First-principles data

trigonal Sn2Si3C4Ge (P3m1) (-0.5% axial strain in the [11-20] direction) was studied in LDA+SOC, where its density of states within about 0.2 eV of the Fermi level equals 0.106 states/eV per atom.
Within GGA-PBEsol, trigonal Ga2InN2As (P3m1) is found to have a density of states within about 0.2 eV of the Fermi level of 0.105 states/eV per atom.
Within DFT-LDA, tetragonal BiY2O2 (I4/mmm) is found to have a density of states within about 0.2 eV of the Fermi level of 0.117 states/eV per atom.
GaAl3N3As (Cm) (at 8 GPa) was studied in GGA-PBEsol, where its density of states within about 0.2 eV of the Fermi level equals 0.086 states/eV per atom.
Within GGA-PBEsol, rhombohedral BiInCdSe (R3m) is found to have a density of states within about 0.2 eV of the Fermi level of 0.079 states/eV per atom.
tetragonal CuLaP (I41md) was studied in HSE06 hybrid DFT, where its density of states within about 0.2 eV of the Fermi level equals 0.537 states/eV per atom.
Within PBEsol+SOC, L10 IrNb is found to have a density of states within about 0.2 eV of the Fermi level of 0.838 states/eV per atom and a mean Fermi velocity of 5.863 10⁵ m/s.
orthorhombic CrMo3 (Immm) ((001) plane strained biaxially by +2%) was studied in rMS-RPBEl, where its density of states within about 0.2 eV of the Fermi level equals 0.657 states/eV per atom and its mean Fermi velocity equals 6.112 10⁵ m/s.